Calculated properties

r2SCAN gives Y4RuPd3 (P4/mmm) a C$_{abs}$/V of a small sphere in water (400–700 nm) of 27 μm²/μm³ and a C$_{abs}$/V of a small sphere in water (700–1350 nm) of 5.6 μm²/μm³.

r2SCAN gives Sr2PdPt3Ge4 (P-4m2) a C$_{abs}$/V of a small sphere in water (400–700 nm) of 31 μm²/μm³ and a C$_{abs}$/V of a small sphere in water (700–1350 nm) of 4.5 μm²/μm³.